{"formula": "HfZrO4", "sg": "P-1", "case": "Fe on Zr's site, an ordered alloy", "xc": "HSE06", "remark": "this method missed its lab check on levels", "emission width at 300 K (hole capture at charge -2) [eV]": 0.66}